DFT-PBEsol predicts that GaPtU (P-62m) has a DOS near E_F (about ±0.4 eV) of 1.817 states/eV per atom, a spin polarization P close to the Fermi level of 67.89 % and a maximum spin magnetic moment on a single atom of 1.770 Bohr magnetons.
DFT-r2SCAN gives Rh5Ta4Mg (P4/mmm) a DOS near E_F (about ±0.4 eV) of 0.744 states/eV per atom.